Simulation summary

Crystal, Functional, Remark, Result
elementary step CCHCH2CHCCH2CH2CHO* + O* → CCHCH2CHCCH2CH2CO* + OH* on Ir(111), harmonic transition-state theory on optB88-vdW//rev-vdW-DF2, the same calculation in rev-vdW-DF2 missed its lab check on barriers, "common logarithm of the rate constant of the forward reaction in s⁻¹ per site, at 200 °C and unit coverages 7.0; common logarithm of the rate constant of the forward reaction in s⁻¹ per site, at 300 °C and unit coverages 8.1; common logarithm of the rate constant of the forward reaction in s⁻¹ per site, at 400 °C and unit coverages 8.9; common logarithm of the rate constant of the back reaction in s⁻¹ per site, at 300 °C and unit coverages 2.8"
the reaction MoBr3* → MoBr2* + Br* on Mo(111), harmonic transition-state theory on r2SCAN+rVV10//rev-vdW-DF2, the same calculation in rev-vdW-DF2 missed its lab check on barriers; the saddle is mainly another motion than the bond's breaking, "log10(kf/s⁻¹) at 200 °C 10.9; log10(kf/s⁻¹) at 300 °C 11.1; log10(kf/s⁻¹) at 400 °C 11.3; common logarithm of the rate constant of the back reaction in s⁻¹ per site, at 300 °C and unit coverages 9.7"
the reaction OBO* → BO* + O* on Ru(10-15), harmonic transition-state theory on r2SCAN+rVV10//rev-vdW-DF2, the same calculation in rev-vdW-DF2 missed its lab check on barriers, "log10(kf/s⁻¹) at 200 °C 0.7; log10(kf/s⁻¹) at 300 °C 2.9; log10(kf/s⁻¹) at 400 °C 4.4; common logarithm of the rate constant of the back reaction in s⁻¹ per site, at 300 °C and unit coverages 0.6"
the reaction H2O* + Cl* → HCl* + OH* on Mo/Si-terminated tetragonal MoSi2(110), harmonic transition-state theory on rev-vdW-DF2, this method missed its lab check on barriers, "common logarithm of the rate constant of the forward reaction in s⁻¹ per site, at 200 °C and unit coverages 3.2; common logarithm of the rate constant of the forward reaction in s⁻¹ per site, at 300 °C and unit coverages 4.7; common logarithm of the rate constant of the forward reaction in s⁻¹ per site, at 400 °C and unit coverages 5.8; common logarithm of the rate constant of the back reaction in s⁻¹ per site, at 300 °C and unit coverages 11.7"
H-elimination step cyclo[CCH(O)CHCHCHCH]* → cyclo[CCCH(O)CHCHCH]* + H* on an Rh(211) slab, harmonic transition-state theory on optB88-vdW//rev-vdW-DF2, the same calculation in rev-vdW-DF2 missed its lab check on barriers, "log10(kf/s⁻¹) at 200 °C 7.0; log10(kf/s⁻¹) at 300 °C 8.1; log10(kf/s⁻¹) at 400 °C 8.9; common logarithm of the rate constant of the back reaction in s⁻¹ per site, at 300 °C and unit coverages 6.4"